crystal; symmetry; method; highest spin moment of any atom [Bohr magnetons]
MoClI3; P6_3mc; rev-vdW-DF2; 1.479